formula  space group  case  method  remark  result
CaCuFeP2  I-4m2  -  DFT-PBEsol  not the ground state  density 5.099 g/cm³; mean distance to the nearest neighbour 2.426 Å; lattice constant a 3.856 Å; lattice constant c 9.698 Å; mean distance from the Cu site to its 4 nearest neighbours 2.288 Å
MgGaScSe2STe  P1  -  DFT-HSE06  -  density 3.805 g/cm³; mean distance to the nearest neighbour 2.432 Å; lattice constant a 5.670 Å; lattice constant b 5.920 Å; lattice constant c 7.139 Å; mean distance from the Sc site to its 4 nearest neighbours 2.601 Å
Mg5Ag6Ga  Immm  -  DFT-r2SCAN  -  density 6.562 g/cm³; mean distance to the nearest neighbour 2.804 Å; lattice constant a 4.639 Å; lattice constant b 6.541 Å; lattice constant c 13.98 Å; mean distance from the Ga site to its 14 nearest neighbours 3.015 Å
tetragonal PdAuAl2  P4/mmm  -  DFT-r2SCAN  -  density 9.854 g/cm³; mean distance to the nearest neighbour 2.695 Å; lattice constant a 4.339 Å; lattice constant c 3.199 Å; shortest distance from Au to another atom 2.695 Å
orthorhombic SrAsP  Pna21  -  DFT-HSE06  -  density 3.631 g/cm³; mean distance to the nearest neighbour 2.551 Å; lattice constant a 10.84 Å; lattice constant b 5.762 Å; lattice constant c 5.668 Å; mean distance from the Sr site to its 4 nearest neighbours 3.100 Å
tetragonal Au4Li4Ge  I4/mmm  -  DFT-r2SCAN  -  density 10.06 g/cm³; mean distance to the nearest neighbour 2.701 Å; lattice constant a 8.700 Å; lattice constant c 3.875 Å; mean distance from the Li site to its 12 nearest neighbours 2.904 Å
monoclinic AmS2  P21/m  -  DFT-PBEsol  not the ground state  density 8.853 g/cm³; mean distance to the nearest neighbour 2.762 Å; lattice constant a 3.843 Å; lattice constant b 3.837 Å; lattice constant c 7.815 Å; β of the conventional cell 90.76 °
Sc3Ga2Al3P8  Cmm2  -  DFT-r2SCAN  -  density 2.783 g/cm³; mean distance to the nearest neighbour 2.413 Å; lattice constant a 7.916 Å; lattice constant b 7.920 Å; lattice constant c 11.48 Å; mean distance from the P site to its 4 nearest neighbours 2.447 Å
tetragonal MnNiGa4  P4/mmm  -  DFT-r2SCAN  -  density 7.180 g/cm³; mean distance to the nearest neighbour 2.524 Å; lattice constant a 2.798 Å; lattice constant c 11.60 Å; mean distance from the Ga site to its 5 nearest neighbours 2.562 Å
monoclinic Mn4CuAgGa2  Pm  -  DFT-r2SCAN  doubtful: the run may have ended in a false, metastable or unconverged electronic or spin state  density 8.722 g/cm³; mean distance to the nearest neighbour 2.429 Å; lattice constant a 3.795 Å; lattice constant b 3.790 Å; lattice constant c 7.024 Å; β of the conventional cell 90.00 °
tetragonal Ru2PO5  I41/amd  -  DFT-r2SCAN  -  density 5.686 g/cm³; mean distance to the nearest neighbour 1.732 Å; lattice constant a 5.385 Å; lattice constant c 12.61 Å; mean distance from the Ru site to its 6 nearest neighbours 2.083 Å
rhombohedral B7PAs2Sb4  R3m  -  DFT-r2SCAN  -  density 5.527 g/cm³; mean distance to the nearest neighbour 2.121 Å; lattice constant a 3.560 Å; lattice constant c 61.06 Å; mean distance from the B site to its 4 nearest neighbours 2.181 Å
cubic Ti4CuTe8  F-43m  -  DFT-r2SCAN  -  density 5.986 g/cm³; mean distance to the nearest neighbour 2.667 Å; lattice constant a 11.23 Å; mean distance from the Ti site to its 6 nearest neighbours 2.792 Å
hexagonal Na2AgAuS2  P-6m2  -  DFT-r2SCAN  -  density 5.583 g/cm³; mean distance to the nearest neighbour 2.690 Å; lattice constant a 4.272 Å; lattice constant c 7.808 Å; mean distance from the S site to its 3 nearest neighbours 2.466 Å
GeSi6C7  Imm2  -  DFT-HSE06  -  density 3.681 g/cm³; mean distance to the nearest neighbour 1.885 Å; lattice constant a 3.094 Å; lattice constant b 21.67 Å; lattice constant c 4.376 Å; mean distance from the Ge site to its 4 nearest neighbours 1.955 Å
rhombohedral HfHgS2  R-3m  -  DFT-r2SCAN  -  density 7.162 g/cm³; mean distance to the nearest neighbour 2.807 Å; lattice constant a 3.615 Å; lattice constant c 27.23 Å; mean distance from the Hf site to its 6 nearest neighbours 2.538 Å
triclinic Au5InS4  P-1  -  DFT-PBEsol  -  density 9.503 g/cm³; mean distance to the nearest neighbour 2.338 Å; lattice constant a 4.066 Å; lattice constant b 7.571 Å; lattice constant c 7.715 Å; mean distance from the In site to its 6 nearest neighbours 2.710 Å
monoclinic HfZr2SnTe8  P2/m  -  r2SCAN+D3(BJ)  -  density 6.555 g/cm³; mean distance to the nearest neighbour 2.896 Å; lattice constant a 7.078 Å; lattice constant b 3.979 Å; lattice constant c 13.50 Å; β of the conventional cell 90.07 °
Mg2RhCuO6  R3  -  DFT-r2SCAN  -  density 5.207 g/cm³; mean distance to the nearest neighbour 1.950 Å; lattice constant a 5.057 Å; lattice constant c 13.44 Å; mean distance from the Rh site to its 6 nearest neighbours 1.969 Å
orthorhombic PtAu  Cmmm  -  DFT-PBEsol  -  density 20.24 g/cm³; mean distance to the nearest neighbour 2.775 Å; lattice constant a 2.781 Å; lattice constant b 4.804 Å; lattice constant c 4.815 Å; mean distance from the Au site to its 12 nearest neighbours 2.882 Å
orthorhombic BaCaCd2Bi4  Imma  -  DFT-r2SCAN  -  density 7.950 g/cm³; mean distance to the nearest neighbour 3.177 Å; lattice constant a 6.575 Å; lattice constant b 6.636 Å; lattice constant c 23.71 Å; mean distance from the Cd site to its 8 nearest neighbours 3.175 Å
Eu2STe  P4/mmm  -  DFT-PBEsol  -  density 6.813 g/cm³; mean distance to the nearest neighbour 3.043 Å; lattice constant a 4.304 Å; lattice constant c 6.099 Å; mean distance from the Eu site to its 6 nearest neighbours 3.045 Å
C10F8  P21/c  -  r2SCAN+D3(BJ)  -  density 2.091 g/cm³; mean distance to the nearest neighbour 1.339 Å; lattice constant a 8.925 Å; lattice constant b 6.121 Å; lattice constant c 8.738 Å; β of the conventional cell 115.1 °
tetragonal V5MoFe4  P4/mmm  -  DFT-PBEsol  -  density 7.959 g/cm³; mean distance to the nearest neighbour 2.488 Å; lattice constant a 2.910 Å; mean distance from the Mo site to its 8 nearest neighbours 2.561 Å
trigonal In4B2P3As3  P3m1  -  DFT-r2SCAN  -  density 4.966 g/cm³; mean distance to the nearest neighbour 2.305 Å; lattice constant a 3.951 Å; lattice constant c 19.75 Å; mean distance from the B site to its 4 nearest neighbours 2.258 Å
monoclinic HfZrVTe6  Cm  spins alternating (001) planes  r2SCAN+D3(BJ)  -  density 6.892 g/cm³; mean distance to the nearest neighbour 2.820 Å
Ta8Li  I4/mmm  -  DFT-r2SCAN  -  density 15.16 g/cm³; mean distance to the nearest neighbour 2.834 Å; lattice constant a 9.654 Å; lattice constant c 3.419 Å; mean distance from the Li site to its 14 nearest neighbours 3.022 Å
C6H14N2Te10  P-1  -2.4% uniaxial strain along [100]  rVV10  -  density 4.074 g/cm³; mean distance to the nearest neighbour 1.523 Å; shortest distance from H to its first shell of neighbours 1.100 Å; longest distance from H to its first shell of neighbours 1.713 Å; mean transverse strain 0.679 %
rhombohedral Pd3GeSe5  R3  -  DFT-r2SCAN  -  density 7.202 g/cm³; mean distance to the nearest neighbour 2.503 Å; lattice constant a 6.595 Å; lattice constant c 14.45 Å; mean distance from the Ge site to its 3 nearest neighbours 2.494 Å
rhombohedral CaMgPH  R-3m  -  DFT-PBEsol  -  density 2.210 g/cm³; mean distance to the nearest neighbour 2.259 Å; lattice constant a 4.181 Å; lattice constant c 28.70 Å; mean distance from the Mg site to its first shell of neighbours 1.903 Å
monoclinic La3GeS2  C2/c  -  DFT-r2SCAN  -  density 5.586 g/cm³; mean distance to the nearest neighbour 3.010 Å; lattice constant a 7.379 Å; lattice constant b 12.78 Å; lattice constant c 7.404 Å; β of the conventional cell 109.5 °
monoclinic SrV3O8  P21/m  -  DFT-r2SCAN  -  density 3.962 g/cm³; mean distance to the nearest neighbour 1.751 Å; lattice constant a 7.379 Å; lattice constant b 5.532 Å; lattice constant c 8.028 Å; β of the conventional cell 109.5 °